Q: What does DD-r2SCANH with spin-orbit coupling give for AgMg2AlS4 in I-42m?
A: The lowest direct band-to-band transition energy minus band gap in DD-r2SCANH is 0.21 eV.

Task: estimate the DD-r2SCANH with spin-orbit coupling result for K$_{2}$WSe$_{4}$ in Pnma.
Answer: lowest direct band-to-band transition energy minus band gap in DD-r2SCANH 0.00 eV

Task: estimate the DD-r2SCANH with spin-orbit coupling result for Sc$_{2}$MoO$_{6}$ in P4$_{2}$/mnm.
Answer: lowest direct band-to-band transition energy minus band gap in DD-r2SCANH 0.00 eV

Q: What does DD-r2SCANH with spin-orbit coupling give for orthorhombic Y$_{2}$Mo$_{3}$O$_{12}$ in Pbcn?
A: The lowest direct band-to-band transition energy minus band gap in DD-r2SCANH is 0.06 eV.

Q: What does DD-r2SCANH with spin-orbit coupling give for Cu$_{2}$SiSe$_{3}$ in Cc?
A: The lowest direct band-to-band transition energy minus band gap in DD-r2SCANH is 0.00 eV.

Task: estimate the DD-r2SCANH with spin-orbit coupling result for Ag$_{2}$MgGeO$_{4}$ in I$\bar{4}$.
Answer: lowest direct band-to-band transition energy minus band gap in DD-r2SCANH 0.20 eV

Q: What does DD-r2SCANH with spin-orbit coupling give for AgCd2GaTe4 in I-42m?
A: The lowest direct band-to-band transition energy minus band gap in DD-r2SCANH is 0.00 eV.

Q: What does DD-r2SCANH with spin-orbit coupling give for ordered ZnTe$_{0.2}$Se$_{0.8}$ in I$\bar{4}$m2?
A: The lowest direct band-to-band transition energy minus band gap in DD-r2SCANH is 0.00 eV.

Q: What does DD-r2SCANH with spin-orbit coupling give for Ca12Bi7Ge12SbO48 in R-3?
A: The lowest direct band-to-band transition energy minus band gap in DD-r2SCANH is 0.00 eV.

Task: estimate the DD-r2SCANH with spin-orbit coupling result for ZrMo$_{2}$O$_{8}$ in Pmn2$_{1}$.
Answer: lowest direct band-to-band transition energy minus band gap in DD-r2SCANH 0.15 eV

Task: estimate the DD-r2SCANH with spin-orbit coupling result for Li$_{2}$Ga$_{3}$SbO$_{8}$ in R$\bar{3}$m.
Answer: lowest direct band-to-band transition energy minus band gap in DD-r2SCANH 0.06 eV

Q: What does DD-r2SCANH with spin-orbit coupling give for CaGe$_{3}$O$_{4}$ in P$\bar{6}$2c?
A: The lowest direct band-to-band transition energy minus band gap in DD-r2SCANH is 0.00 eV.

Q: What does DD-r2SCANH with spin-orbit coupling give for PdSe$_{2}$O$_{5}$ in C2/c?
A: The lowest direct band-to-band transition energy minus band gap in DD-r2SCANH is 0.00 eV.

Q: What does DD-r2SCANH with spin-orbit coupling give for wurtz-kesterite Cu$_{2}$ZnSiS$_{4}$?
A: The lowest direct band-to-band transition energy minus band gap in DD-r2SCANH is 0.00 eV.

Task: estimate the DD-r2SCANH with spin-orbit coupling result for MgAs4 in P41212.
Answer: lowest direct band-to-band transition energy minus band gap in DD-r2SCANH 0.02 eV

Q: What does DD-r2SCANH with spin-orbit coupling give for AgCd2GaS4 in I-42m?
A: The lowest direct band-to-band transition energy minus band gap in DD-r2SCANH is 0.00 eV.

Task: estimate the DD-r2SCANH with spin-orbit coupling result for AgC$_{4}$N$_{3}$ in Ima2.
Answer: lowest direct band-to-band transition energy minus band gap in DD-r2SCANH 0.08 eV

Q: What does DD-r2SCANH with spin-orbit coupling give for AgHg2AlS4 in I-42m?
A: The lowest direct band-to-band transition energy minus band gap in DD-r2SCANH is 0.04 eV.

Task: estimate the DD-r2SCANH with spin-orbit coupling result for YS$_{2}$ in C2/m.
Answer: lowest direct band-to-band transition energy minus band gap in DD-r2SCANH 0.26 eV

Task: estimate the DD-r2SCANH with spin-orbit coupling result for orthorhombic LiGaS$_{2}$.
Answer: lowest direct band-to-band transition energy minus band gap in DD-r2SCANH 0.00 eV

Task: estimate the DD-r2SCANH with spin-orbit coupling result for PtSnO$_{4}$ in I4$_{1}$md.
Answer: lowest direct band-to-band transition energy minus band gap in DD-r2SCANH 0.09 eV

Q: What does DD-r2SCANH with spin-orbit coupling give for ordered Rb$_{0.25}$Na$_{0.75}$Li$_{3}$SiO$_{4}$ in I4/m?
A: The lowest direct band-to-band transition energy minus band gap in DD-r2SCANH is 0.10 eV.

Task: estimate the DD-r2SCANH with spin-orbit coupling result for CaBi$_{4}$O$_{8}$ in P$\bar{1}$.
Answer: lowest direct band-to-band transition energy minus band gap in DD-r2SCANH 0.36 eV

Task: estimate the DD-r2SCANH with spin-orbit coupling result for Zn$_{2}$SiO$_{4}$-III in Pnma.
Answer: lowest direct band-to-band transition energy minus band gap in DD-r2SCANH 0.00 eV